With r²SCAN, we obtain for V2MnIr3 (Cmmm, no. 65) a bulk modulus B of 252 GPa. Calculations on antiperovskite Ba3SnO (Pm-3m, no. 221) with r²SCAN+rVV10 yield a bulk modulus B of 43 GPa. With r²SCAN, we obtain for HfPd5Si (P4/mmm, no. 123) a bulk modulus B of 189 GPa. With r²SCAN+rVV10, we obtain for BaPd4Bi12 (Im-3) a bulk modulus B of 69 GPa. Calculations on FeAl2F9 (P-3m1) with r²SCAN+U yield a bulk modulus B of 128 GPa. With r²SCAN+U, we obtain for NiTiF6 (R-3, no. 148) a bulk modulus B of 23 GPa. Calculations on Ag7Sn (Fm-3m, no. 225) with r²SCAN yield a bulk modulus B of 96 GPa. Calculations on C4H12AlF5N10 (Fdd2, no. 43) with r²SCAN+rVV10 yield a bulk modulus B of 36 GPa. With r²SCAN, we obtain for EuPdZn (Pnma, no. 62) a bulk modulus B of 69 GPa. With r²SCAN+rVV10, we obtain for La6FeBi2 (Fm-3m, no. 225) a bulk modulus B of 42 GPa. Calculations on CH7N7O4 (P-1, no. 2) with r²SCAN+rVV10 yield a bulk modulus B of 20 GPa. With r²SCAN, we obtain for Hf2TiAuC (P4/mmm, no. 123) a bulk modulus B of 177 GPa. With r²SCAN, we obtain for HfTa2Cr8Al (P3m1, no. 156) a bulk modulus B of 228 GPa. With r²SCAN, we obtain for ZrTi2PdO (I4/mcm, no. 140) a bulk modulus B of 172 GPa. With r²SCAN, we obtain for Sr4Zn3Ge (Pmm2, no. 25) a bulk modulus B of 29 GPa. Calculations on Ba2AgBi (Fm-3m, no. 225) with r²SCAN+rVV10 yield a bulk modulus B of 31 GPa. With r²SCAN, we obtain for Ti3MoGa2C2 (P3m1) a bulk modulus B of 166 GPa. Calculations on CaHf4Se8 (R-3m, no. 166) with r²SCAN+rVV10 yield a bulk modulus B of 44 GPa. With r²SCAN, we obtain for Cu2CdSnSe2S2 (C2, no. 5) a bulk modulus B of 66 GPa. With r²SCAN, we obtain for Sc3Ir7P4 (C2/m) a bulk modulus B of 226 GPa. With r²SCAN, we obtain for CaIrCuSi2 (I-4m2, no. 119) a bulk modulus B of 125 GPa. Calculations on La3Ir2Ga4 (C2/m, no. 12) with r²SCAN yield a bulk modulus B of 78 GPa. Calculations on Ti15TaO32 (P-4m2, no. 115) with r²SCAN+U yield a bulk modulus B of 196 GPa. With r²SCAN+U, we obtain for ZnCoF6 (R-3) a bulk modulus B of 44 GPa.